First-principles data

Within r2SCAN meta-GGA, Nb2 Pd1 in I4/mcm is found to have a crystal density of 9.276 g/cm3, a ⟨d_NN⟩ of 2.664 Å, a unit-cell edge length a of 6.373 Å, a c-axis length of 5.153 Å and a ⟨d⟩ from the Pd site to its 10 NNs of 2.713 Å.
Cd1 O4 Zn3 in P4̄3m was studied in r2SCAN meta-GGA, where its crystal density equals 6.041 g/cm3, its ⟨d_NN⟩ equals 2.006 Å, its unit-cell edge length a equals 4.679 Å and its ⟨d⟩ from the Cd site to its 4 NNs equals 2.167 Å.
Within HSE06 hybrid DFT, Al1 Cu1 Se4 Si1 in I4̄ is found to have a crystal density of 4.492 g/cm3, a ⟨d_NN⟩ of 2.332 Å, a unit-cell edge length a of 5.512 Å, a c-axis length of 10.58 Å and a ⟨d⟩ from the Cu site to its 4 NNs of 2.464 Å. As measured, Al1 Cu1 Se4 Si1 (tetragonal) has a density of 4.23 g/cm³.
Ba4 O1 Te3 in Pm3̄m was studied in r2SCAN meta-GGA, where its crystal density equals 4.930 g/cm3, its ⟨d_NN⟩ equals 3.418 Å, its unit-cell edge length a equals 6.835 Å and its ⟨d⟩ from the O site to its 6 NNs equals 3.418 Å.
Hg3 S4 Zn1 in I4̄2m was studied in r2SCAN meta-GGA, where its crystal density equals 6.820 g/cm3, its ⟨d_NN⟩ equals 2.425 Å, its unit-cell edge length a equals 5.792 Å, its c-axis length equals 11.54 Å and its ⟨d⟩ from the S site to its 4 NNs equals 2.509 Å.
Co1 Fe3 Pt2 in P4/mmm was studied in DFT (PBEsol), where its crystal density equals 13.52 g/cm3, its ⟨d_NN⟩ equals 2.541 Å, its unit-cell edge length a equals 2.701 Å, its c-axis length equals 10.38 Å and its ⟨d⟩ from the Pt site to its 12 NNs equals 2.671 Å.
In1 Nb1 Rh2 Ta1 in Cmcm was studied in r2SCAN meta-GGA, where its crystal density equals 11.67 g/cm3, its ⟨d_NN⟩ equals 2.709 Å, its unit-cell edge length a equals 4.489 Å, its cell parameter along the b axis equals 16.79 Å, its c-axis length equals 4.489 Å and its average distance between Ta and its 14 nearest neighbours equals 2.959 Å.
Within r2SCAN meta-GGA, Cl2 Tl2 Zn1 in I4/mmm is found to have a crystal density of 4.950 g/cm3, a ⟨d_NN⟩ of 3.231 Å, a unit-cell edge length a of 5.238 Å, a c-axis length of 13.33 Å and a ⟨d⟩ from the Zn site to its 16 NNs of 4.192 Å.
Within r2SCAN meta-GGA, TaCo2As2 in P-3m1 is found to have a crystal density of 10.17 g/cm3, a ⟨d_NN⟩ of 2.336 Å, a unit-cell edge length a of 3.782 Å, a c-axis length of 5.916 Å and a ⟨d⟩ from the As site to its 4 NNs of 2.264 Å.
Within r2SCAN meta-GGA, Ba2SnTe3 in P-3m1 is found to have a crystal density of 5.340 g/cm3, a ⟨d_NN⟩ of 3.395 Å, a unit-cell edge length a of 4.843 Å, a c-axis length of 11.88 Å and a ⟨d⟩ from the Ba site to its 6 NNs of 3.496 Å.
Cu1 Ni4 Y1 in F4̄3m was studied in r2SCAN meta-GGA, where its crystal density equals 8.163 g/cm3, its ⟨d_NN⟩ equals 2.528 Å, its unit-cell edge length a equals 6.805 Å and its ⟨d⟩ from the Y site to its 16 NNs equals 2.854 Å.
Pb2Be4S3Se3 in P3m1 was studied in r2SCAN meta-GGA, where its crystal density equals 5.107 g/cm3, its ⟨d_NN⟩ equals 2.281 Å, its unit-cell edge length a equals 3.698 Å, its c-axis length equals 21.51 Å and its ⟨d⟩ from the Pb site to its 4 NNs equals 2.864 Å.
Cu1 O2 Sn1 in P6₃/mmc was studied in r2SCAN meta-GGA, where its crystal density equals 6.952 g/cm3, its ⟨d_NN⟩ equals 2.060 Å, its unit-cell edge length a equals 3.081 Å, its c-axis length equals 12.45 Å and its ⟨d⟩ from the Cu site to its 6 NNs equals 2.047 Å.
Ge2TiF8 in C2/m was studied in rVV10, where its crystal density equals 3.563 g/cm3, its ⟨d_NN⟩ equals 1.915 Å, its unit-cell edge length a equals 9.593 Å, its cell parameter along the b axis equals 7.181 Å, its c-axis length equals 4.909 Å and its angle β between the conventional lattice vectors a and c equals 108.0 °.
Within HSE06 hybrid DFT, Ca4 O5 Pb1 in I4/m is found to have a crystal density of 5.077 g/cm3, a unit-cell edge length a of 7.732 Å and a ⟨d⟩ from the Ca site to its 6 NNs of 2.427 Å.
Within r2SCAN meta-GGA, Pt1 Rh1 in P4/mmm is found to have a crystal density of 17.07 g/cm3, a ⟨d_NN⟩ of 2.736 Å, a unit-cell edge length a of 2.739 Å, a c-axis length of 3.865 Å and a ⟨d⟩ from the Rh site to its 12 NNs of 2.737 Å.
Co5 Ta1 in Cmmm was studied in r2SCAN meta-GGA, where its crystal density equals 11.30 g/cm3, its ⟨d_NN⟩ equals 2.456 Å, its unit-cell edge length a equals 3.555 Å, its cell parameter along the b axis equals 11.00 Å, its c-axis length equals 3.576 Å and its ⟨d⟩ from the Co site to its 12 NNs equals 2.537 Å.
C2 La2 Si1 Sn1 Y4 in I4/mmm was studied in r2SCAN meta-GGA, where its crystal density equals 5.434 g/cm3, its ⟨d_NN⟩ equals 2.672 Å, its unit-cell edge length a equals 6.912 Å, its c-axis length equals 10.29 Å, its average distance between Y and its 2 nearest neighbours equals 2.444 Å and its average distance between La and its 2 nearest neighbours equals 2.572 Å.
Within HSE06 hybrid DFT, Cd1 Mg1 S7 Zn5 in Cm is found to have a crystal density of 3.877 g/cm3, a ⟨d_NN⟩ of 2.368 Å, a unit-cell edge length a of 28.02 Å, a cell parameter along the b axis of 3.897 Å, a c-axis length of 5.505 Å and an angle β between the conventional lattice vectors a and c of 101.3 °.
Y3AlN in Pm-3m was studied in r2SCAN meta-GGA, where its crystal density equals 4.713 g/cm3, its ⟨d_NN⟩ equals 2.582 Å, its unit-cell edge length a equals 4.768 Å and its ⟨d⟩ from the Y site to its 2 NNs equals 2.384 Å.
BeAg2PbTe4 in I-42m was studied in r2SCAN meta-GGA, where its crystal density equals 6.279 g/cm3, its ⟨d_NN⟩ equals 2.595 Å, its unit-cell edge length a equals 6.201 Å, its c-axis length equals 12.96 Å and its ⟨d⟩ from the Pb site to its 4 NNs equals 2.976 Å.
BaSrBiI in R3m was studied in HSE06 hybrid DFT, where its crystal density equals 5.236 g/cm3, its ⟨d_NN⟩ equals 3.446 Å, its unit-cell edge length a equals 5.029 Å, its c-axis length equals 24.37 Å and its ⟨d⟩ from the Bi site to its 6 NNs equals 3.390 Å.
Mo1 Pt6 Ti1 in P4/mmm was studied in DFT (PBEsol), where its crystal density equals 18.23 g/cm3, its ⟨d_NN⟩ equals 2.762 Å, its unit-cell edge length a equals 3.909 Å, its c-axis length equals 7.833 Å and its ⟨d⟩ from the Pt site to its 12 NNs equals 2.766 Å.
Within r2SCAN meta-GGA, Cu1 Fr1 Na1 Po2 in I4̄m2 is found to have a crystal density of 6.923 g/cm3, a ⟨d_NN⟩ of 3.162 Å, a unit-cell edge length a of 5.080 Å, a c-axis length of 13.53 Å and a ⟨d⟩ from the Na site to its 8 NNs of 3.264 Å.